{"formula": "SiCl2I2/MoSi2(10-11) (hexagonal phase, Si termination)", "xc": "detailed balance with unit sticking on optB88-vdW//rev-vdW-DF2", "remark": "the same calculation in rev-vdW-DF2 missed its lab check on binding energies", "log10 of the desorption rate constant in s⁻¹ (200 °C)": 9.8, "log10 of the desorption rate constant in s⁻¹ (300 °C)": 11.0, "log10 of the desorption rate constant in s⁻¹ (400 °C)": 11.8}